First-principles data

* Ta14WIr in Cmmm: r²SCAN CIE 1976 lightness 78, color coordinate a* 1, CIELAB b* 1, CIELAB chroma C* 2
* LiBa₂Ag₄Al₅ in #38: r²SCAN barium 5p occupation number per atom 6.0, Ba 5p-band center vs. E_F (occupied states) -13.93 eV, silver 4d occupation number per atom 9.8, Ag 4d-band center vs. E_F (occupied states) -5.39 eV, aluminum 3p occupation number per atom 2.7, Al 3p-band center vs. E_F (occupied states) -2.77 eV
* Ba₃Pr₂UAs₆ in #12: r²SCAN+rVV10 shifted to the HSE06 gap n (λ = 589 nm, E at 12° to a) 3.42, n_b(589 nm) 3.77, n (λ = 589 nm, E at 31° to c) 3.41
* cubic RbClO4 in F-43m: r²SCAN rubidium 4p occupation number per atom 6.0, VBM-referenced center of mass of the occupied Rb 4p partial DOS -8.18 eV, chlorine 3p occupation number per atom 1.4, VBM-referenced center of mass of the occupied Cl 3p partial DOS -6.98 eV, oxygen 2p occupation number per atom 4.7, VBM-referenced center of mass of the occupied O 2p partial DOS -2.56 eV
* FePt₅Ag₂ in #139: r²SCAN ε′(633 nm) -13, Im(ε) at 633 nm 28
* Ca2In3Bi3 in Pmmm: r²SCAN+rVV10 (remark: metallic, and in good metals electrons carry most of the heat) B/G ratio 3.73, longitudinal wave velocity 2.78 km s⁻¹, v_t 1.23 km s⁻¹, average speed of sound 1.39 km s⁻¹, characteristic Debye temperature Θ 136 K, κ_L,min 0.31 W m-1 K-1
* Y₃Mg₂Pd₃In in #38: r²SCAN hyperbolic bandwidth 0.00 eV, ⟨ε_2^inter⟩ (800–2500 nm) 39
* NaYbCu₂F₈ in #97: r²SCAN+U V/N 12 Å³ per atom
* TmRhAl in Pnma: r²SCAN density of states at the Fermi energy 0.49 per eV per atom
* Cr3PtP4 in Pm: r²SCAN plasma frequency ω_p 2.13 eV, root-mean-square Fermi velocity 2.47 ×10⁵ m/s, bulk resistivity × electron mean free path 28.4 ×10⁻¹⁶ Ω m², minimum plasma frequency 1.61 eV, maximum plasma frequency 2.64 eV, figure of merit ρλ along the optimal transport axis 18.3 ×10⁻¹⁶ Ω m²
* SrLaAgTe₃ in #62: r²SCAN+rVV10 energy above the hull (EAH) 14 meV/atom, cohesive energy per atom 4.30 eV per atom, density 6.06 g/cm^3, ΔH_f (incl. SOC) -1.480 eV per atom
* NaCaGeO₃(OH) in #4: r²SCAN shifted to the HSE06 gap photon energy at which the direct absorption coefficient reaches 1 μm⁻¹ 5.90 eV, calculated absorption onset energy minus bandgap 0.26 eV, photon energy at which the direct absorption coefficient reaches 10 μm⁻¹ 6.44 eV, direct absorption coefficient at 589 nm 0.00 per μm, ideal solar cell efficiency for a 0.5 μm thick absorber with direct absorption only 0.0 %
* CsCm₂F₈ in #12: r²SCAN V/N 16 Å³ per atom
* SrGeOS in Pbcm: r²SCAN shifted to the HSE06 gap photon energy at which the direct absorption coefficient reaches 1 μm⁻¹ 3.45 eV, calculated absorption onset energy minus bandgap 0.40 eV, photon energy at which the direct absorption coefficient reaches 10 μm⁻¹ 3.92 eV, direct absorption coefficient at 589 nm 0.00 per μm, ideal solar cell efficiency for a 0.5 μm thick absorber with direct absorption only 1.4 %
* ErMg₂ in #194: r²SCAN formation energy per atom -0.1 eV per atom
* P₅N₅Br₁₀ in #2: r²SCAN+rVV10 electron density-of-states effective mass 3.2 m_0, effective density of states in the conduction band at 300 K 1.5e+20 per cm³, energy separation between the two lowest conduction bands 0.01 eV, effective mass of a hole (m*_h) 6.6 m_0, density of states effective mass of holes 5.6 m_0, VB effective density of states at 300 K 3.4e+20 per cm³
* Ba3PaO6 in R-3: r²SCAN formation energy per atom -3.1 eV per atom
* Y5HgSe4 in I4/m: r²SCAN+rVV10 calculated energy gap 0.0 eV
* SrCu6Ga4 in P-6m2: r²SCAN volume-normalized absorption cross section of a small nanosphere in water (400–700 nm) 22 μm²/μm³, volume-normalized absorption cross section of a small nanosphere in water (700–1350 nm) 2.9 μm²/μm³
* ZrTa(PO4)3 in R3c: r²SCAN bulk modulus K 97 GPa
* Cs3Pm2SmTe6 in C2/m: r²SCAN+rVV10 electron density-of-states effective mass 1.2 m_0, effective density of states in the conduction band at 300 K 3.3e+19 per cm³, energy separation between the two lowest conduction bands 0.27 eV, effective mass of a hole (m*_h) 0.54 m_0, density of states effective mass of holes 1.1 m_0, VB effective density of states at 300 K 2.9e+19 per cm³
* La₂Ni₃Si₂ in #12: r²SCAN plasma frequency ω_p 3.75 eV, root-mean-square Fermi velocity 3.92 ×10⁵ m/s, bulk resistivity × electron mean free path 14.5 ×10⁻¹⁶ Ω m², minimum plasma frequency 2.75 eV, maximum plasma frequency 5.05 eV, figure of merit ρλ along the optimal transport axis 8.34 ×10⁻¹⁶ Ω m²
* AuGeBi in C2: r²SCAN+rVV10 distance between nearest germanium atoms 2.48 Å, Au–Ge nearest-neighbor distance 2.49 Å, Ge–Bi nearest-neighbor distance 2.76 Å
* RbMg₂In₂Cl₇ in #12: HSE calculated minimum direct band gap 4.24 eV, calculated band-gap energy (incl. SOC) 4.21 eV